First-principles data

formula	symmetry	case	functional	remark	result
BCo3	Pnma, No. 62	(101) surface	r2SCAN	-	E_vac − EF 4.5 eV
AlC2Ru6Zr	P4/mmm, No. 123	-	r2SCAN	-	volumetric mass density 9.48 g/cc; formation energy ΔEcp relative to the most competing phases 113 meV/atom; cohesive energy (E_coh) 6.46 eV/atom; density of states at the Fermi energy 0.38 per eV per atom
Ca3Pb4S7	R3, No. 146	carriers: holes	HSE06 with spin-orbit coupling where it matters, at 300 K	-	hole density-of-states effective mass (HSE06) 0.98 m0
calcite-type AlBO3	-	-	DD-r2SCANH	-	DD-r²SCANH direct–fundamental gap difference Eg,dir − Eg 0.11 eV
Li4MgSiTe4I2	C222	-	derived from HSE06, and from the study of doping limits (r2SCAN+rVV10, against HSE06's band edges)	-	Fermi energy range ΔEF between the two doping limits 0.86 eV
PaIr3	Pm-3m	(111) surface	r2SCAN	-	E_vac − EF 4.3 eV
MgO2Rb2	Ibam, No. 72	(110) surface	r2SCAN	about 1.0 eV more on a face of like energy	ionisation potential from a semi-local functional 1.48 eV; semilocal electron affinity χ = E_vac − EC -1.63 eV
CHgTa2	P-3m1, No. 164	-	r2SCAN	-	computed bandgap 0.0 eV
Co2IrPd5Pt2	P4/mmm, No. 123	-	r2SCAN	-	volumetric mass density 14.34 g/cc; cohesive energy (E_coh) 4.84 eV/atom; density of states at the Fermi energy 1.13 per eV per atom
B4HfMg	Immm, No. 71	-	r2SCAN	-	magnetic moment 0.0 μ_B/atom
CuNiO2	C2/m, No. 12	-	r2SCAN+U+rVV10	-	magnetic moment 0.0 μ_B/atom
MnSn3O8	Cmmm	neutral O vacancy, O-rich	r2SCAN+rVV10	-	defect formation enthalpy ΔHf 2.6 eV
Ca2FeScO5	Pmc21	-	r2SCAN+U	-	atomic volume 13 Å3/atom
F2Mg	Pnma, No. 62	-	r2SCAN+rVV10	-	magnetic moment 0.0 μ_B/atom
Ga2SeTe	R3m, No. 160	(11-20) surface	r2SCAN+rVV10	-	γ_surf 0.7 J/m^2
Fe13O30Ti7	P1, No. 1	-	r2SCAN+U	-	volumetric mass density 4.90 g/cc; formation energy ΔEcp relative to the most competing phases 28 meV/atom
BW3	Cmcm, No. 63	-	r2SCAN	-	degree of elongation of the equilibrium particle shape 1.02; equilibrium morphology flatness 1.16; fraction of the Wulff shape covered by the predominant {hkl} family 21 %; surface energy weighted by Wulff facet area fractions 3.41 J/m^2; formation energy of a 5 nm nanoparticle 0.227 eV/atom; sphericity Ψ of the equilibrium particle shape 0.96
Ta2Ir2AlSb	I-42d	(111) surface	PBEsol	may be polar	γ_surf 2.3 J/m^2
Ni6PtSn	Fm-3m, No. 225	-	r2SCAN	-	largest site-resolved magnetic moment 0.62 Bohr magnetons; magnetization 0.43 T; modulus of the electron spin polarization P(EF) 40 %; lowest energy among non-FM spin configurations, referenced to FM 33 meV per magnetic atom
AlCaLaO6Ti	Pc, No. 7	(11-2) surface	r2SCAN	-	γ_surf 1.6 J/m^2
CsLi2O4TiTl	Ima2, No. 46	-	r2SCAN+rVV10	-	volumetric mass density 5.49 g/cc; formation energy ΔEcp relative to the most competing phases 82 meV/atom; cohesive energy (E_coh) 4.76 eV/atom
O12Y4Zr3	P-1, No. 2	(1-20) surface	r2SCAN	-	γ_surf 1.1 J/m^2
Os2Re2YZr	Cmc21, No. 36	(110) surface	r2SCAN	-	E_vac − EF 3.4 eV
Ir2O9Se3	P63/m, No. 176	-	r2SCAN	-	B0 65 GPa